Calculated properties

| Formula | Space group | experiment | Method | Result |
|---|---|---|---|---|
| ZrCuGa | F-43m | - | r²SCANh | theoretical smallest direct gap 0.22 eV; bandgap calculated with spin–orbit coupling (SOC) 0.14 eV; mass per unit volume 7.08 g cm⁻³; energy above the convex hull of competing phases 67 meV atom⁻¹ |
| BaDyAgSe3 (barium dysprosium silver selenide) | Cmcm | - | DFT (r2SCAN) | enthalpy of formation -1.8 eV/atom |
| CaMn2O4 marokite | - | ordered moment 3.6 μB (orthorhombic, for Mn, 4.2 K) | r²SCAN+U | maximum local moment m_max 3.30 μB; saturation magnetization 0.00 T; energy gain of the FM state over the most stable alternative spin configuration -33 meV per magnetic atom |
| Ti-Co-Zn-Al compound Ti12Co13ZnAl33 | P4/mmm | - | DFT (r2SCAN) | mass per unit volume 4.68 g cm⁻³; energy above the convex hull of competing phases 33 meV atom⁻¹; cohesive energy per atom 4.51 eV/atom; Fermi-level density of states 0.47 per eV per atom |
| Zr-Pt-Al compound ZrPt5Al | Cmmm | - | DFT (r2SCAN) | theoretical band gap Eg 0.0 eV |
| BaAg2GeS4 | I-42m | - | DD-RSH-CAM with spin-orbit coupling | theoretical DD-RSH-CAM minimum direct gap minus fundamental gap 0.51 eV |
| InTe3 (indium telluride) | Cmcm | - | r²SCAN+rVV10 | magnetic moment 0.0 μB per atom |
| ordered Mg0.25Cd0.5Zn0.25Te | I-42m | - | r²SCAN+rVV10 | G-modulus 15 GPa; Young's modulus (Y) 41 GPa |